Simulation summary

RhAg<sub>2</sub>Ru<sub>3</sub>Mo<sub>2</sub> (space group #38) by PET-OMat-S (machine-learned potential) => Voigt–Reuss–Hill shear modulus 80.61 GPa, aggregate Young's modulus Y (VRH) 213.7 GPa, ν<sub>H</sub> 0.325, polycrystalline longitudinal sound velocity 5.273 km/s, isotropic aggregate V<sub>S</sub> 2.683 km/s, elastic Debye temperature θ<sub>D</sub> 362.3 K
GaPdZrLi (space group #216) by TPSS => m<sub>e</sub>* 1.15 m₀